## CuLaSrSe₃ (space group No. 62)
DFT (r2SCAN) results
net magnetic moment: 0.00 μB/atom